perovskite CuF3K (I4/mcm) by LAK → spin moment at the Cu site 0.77 Bohr magnetons [experimental value: ordered moment 0.48 μB (polytype a, for Cu)]
rhombohedral Bi2Te3 by HSE06+D3 (remark: the highest polar mode's) → zone-center TO phonon frequency 142 1/cm